Calculated properties

| compound | space group | case | functional | interatomic distance of the C-C neighbours stretched most by the load at 17.5% strain in shear [Å] | interatomic distance of the C-C neighbours stretched most by the load at 21% strain in shear [Å] | interatomic distance of the C-C neighbours stretched most by the load at 24.5% strain in shear [Å] | interatomic distance of the C-C neighbours stretched most by the load at 28% strain in shear [Å] | interatomic distance of the C-C neighbours stretched most by the load at 31.5% strain in shear [Å] | interatomic distance of the C-C neighbours stretched most by the load at 32.6% strain in shear [Å] |
|---|---|---|---|---|---|---|---|---|---|
| C | Fd-3m | under a constant hydrostatic pressure of 8 GPa, in shear on (111) along [11-2], other stresses relaxed, stress and strain counted from the hydrostatic state | DFT (r2SCAN) | 1.600 | 1.615 | 1.630 | 1.643 | 1.658 | 1.674 |